| formula | space group | case | method | mean density of states in a window of roughly ±0.4 eV centred on EF [states/eV per atom] |
|---|---|---|---|---|
| YPd2Si | P63/mmc | neutral Y interstitial, 32-atom cell | HSE06 | 0.386 |
| Pd3CuGa2 | P4/mmm | Au substituting for Cu, 1 in 4 | OFR2 | 0.369 |
| Mo2GaC | R3m | - | LDA | 0.564 |
| Pd₄CuAl₃ | #123 | neutral palladium monovacancy (8-fold site), supercell of 32 atoms | GGA-PBEsol | 0.339 |
| Nb₄VRu | #123 | platinum on the ruthenium site, 1 in every 4 substituted | SOGGA | 0.933 |
| ScHfZr6 | P-6m2 | - | LDA | 1.048 |
| Sr2MgIr3Sb4 | P-4m2 | neutral Sb-on-Ir antisite (4-fold site), 30-atom cell | rev-vdW-DF2 | 0.396 |
| Ti₂Rh | #139 | - | vdW-DF-cx | 0.643 |
| Ag₆ZnO₈ | #225 | - | GAM | 0.509 |
| AlB2-type ZrB₂ | - | rhodium on the zirconium site, 1 in every 8 substituted | HISS | 0.174 |
| AuCu2Zn | P4/mmm | - | LDA (VWN) | 0.307 |
| Ba₂As | #139 | - | HISS | 0.414 |